Q: What does LAK on r2SCAN geometries give for a Ga atom (bonded to 4 O; 2.29 Å from the defect) at an O vacancy (charge +2; the missing O was bonded to 2 Ga and 1 Zn; nearest metals Ga at 2.3 Å, Zn at 2.4 Å, Ga at 2.4 Å, Ga at 3.1 Å and In at 3.5 Å) in amorphous InGaZnO4 (remark: such values missed their lab check; a learned potential made the glass; the sign means little, as η is near 1)?
A: The ⁷¹Ga quadrupolar coupling constant C_Q is -21.1 MHz.

Task: estimate the r2SCAN+rVV10 result for the etch step *Zn + *SH + HBr(g) → *Zn-Br + H2S(g) (HBr turning SH into H2S) on zinc-blende ZnS(110), with one H2S for each top Zn, a third of them split into SH and H (lateral cell area of 1.22 nm²) (remark: not checked against measurements; includes a rearrangement after desorption; the product is barely a minimum; the reference surface relaxed to a lower form).
Answer: desorption energy (E_des) of the gas-phase product -0.44 eV